First-principles data

PET-MAD-S 1.6 (machine-learned potential) predicts that PbZnS2 (R3m) has a B0 of 44 GPa.